Crystal  Space group  Case  Method  Result
Ag2HgGeTeS3  Cm  Ge on Hg's site  the study of a defect in DD-RSH-CAM (with r²SCAN+rVV10's lattice and size correction)  E_C − E_D (DD-RSH-CAM) 0.64 eV; deepest defect level from the nearest band edge (DD-RSH-CAM) 0.44 eV
orthorhombic N4 Ti3 Zr1  #65  (0 1 0) surface  r2SCAN meta-GGA  surface energy σ 1.49 J m⁻²
rhombohedral O14 Sn1 Ti3 Y4  #166  -  r2SCAN meta-GGA  density ρ 5.31 g/cm3; signed distance to the hull of all other phases (positive above) 10 meV atom⁻¹; E_coh per atom 6.79 eV per atom
tetragonal Cd2 Mg2 Pd1  #139  (1 1 0) surface  r2SCAN meta-GGA  WF 4.11 eV
CuPt-ordered GaAlAs2  -  (11-20) surface  the study of adsorption in HSE06 (starting from r²SCAN's structures)  HSE06 adsorption energy of CO -0.51 eV
orthorhombic Dy1 Ni1 Si2  #63  (1 1 0) surface, no spin  r2SCAN meta-GGA  surface energy σ 1.58 J m⁻²
triclinic Bi7 Fe1 S48 Sb24  #1  -  HSE06 hybrid DFT  calculated E_gap 1.40 eV
Mo11NiSi24  P1  -  HSE06 hybrid DFT  calculated E_gap 0.26 eV